DFT results

[r2SCAN meta-GGA] CaPd₂As₃P [No. 44] (remark: doubtful: the cell and its end members may not have kept one structure): ΔH_mix relative to CaPd₂P₄ (I4/mmm) and CaPd₂As₄ (I4/mmm) = 12.35 meV atom⁻¹
[GGA-PBEsol] CaPd₂AsP₃ [No. 44] (remark: doubtful: the cell and its end members may not have kept one structure): ΔH_mix relative to CaPd₂P₄ (I4/mmm) and CaPd₂As₄ (I4/mmm) = 16.44 meV atom⁻¹